{"compound": "Na6CrO4(O2)2", "space_group": "P21/c", "method": "r²SCAN", "volume [Å³ per atom]": 13.3}
{"compound": "gamma-SrRh2As2", "method": "r²SCAN", "volume [Å³ per atom]": 19.9}
{"compound": "ordered BeGe0.5Si0.5As2", "space_group": "P222_1", "method": "r2SCAN+rVV10", "volume [Å³ per atom]": 19.2}
{"compound": "AgPH2S", "space_group": "P2", "method": "r2SCANh", "volume [Å³ per atom]": 17.8}